Simulation summary

formula; system; functional; remark; result
amorphous Ta2O5 with 4.7×10¹⁴ OH/cm²; "reaction [C6H5N]H* + Ru(EtCp)2 → [C6H5N]Ru(EtCp)* + EtCpH (Ru(EtCp)2 = bis(ethylcyclopentadienyl)ruthenium) at a full inhibitor layer of aniline (bound by aniline + OH* → C6H6N* + H2O; 3.9 per nm²), 1.27 nm² cell"; r2SCAN+rVV10; "not checked against measurements; one patch of a glass that a learned potential made; the separated products may be too high; the slab has a lower form"; reaction energy from the separated reactants to the separated products 2.21 eV
SiH3SiH2 on F-precovered Mo(110) (10.7 F/nm²); 1.12 nm² cell; rev-vdW-DF2; "this method missed its lab check on clean surfaces; the layer rearranges into a higher form than its reference, and a lower one may exist; the layer has a lower arrangement that the search missed"; "formation energy relative to SiH4(g) and H2(g) -1.95 eV; change in adsorbate binding energy from the clean surface (positive = weakened, negative = strengthened) 0.30 eV"